Simulation summary

HSE06 (partly with r2SCAN force constants) + T-matrix and Boltzmann transport gives manganese at the carbon position in 3C-carborundum (#216) (net charge +1, 2 unpaired e⁻, Mn relaxes off-site to a V-Mn_i-like complex, 1E20 defects/cc, no scattering by free electrons or holes) (remark: the same calculation in r2SCAN missed its lab check on dopants that give free carriers; the defect's scattering is probably a little low; leaves out scattering by the defect's spin or reorientation; from a small supercell, whose images affect the defect strongly) a mean phonon-defect scattering rate from the force-constant change alone (2 THz) of 0.35 ns⁻¹, a mean phonon-defect scattering rate from the force-constant change alone (3 THz) of 2.1 ns⁻¹, a mean phonon-defect scattering rate from the force-constant change alone (4 THz) of 9.1 ns⁻¹, a mean phonon-defect scattering rate from the force-constant change alone (6 THz) of 130 ns⁻¹, a mean phonon-defect scattering rate from the force-constant change alone (8 THz) of 220 ns⁻¹ and a mean phonon-defect scattering rate from the force-constant change alone (12 THz) of 140 ns⁻¹.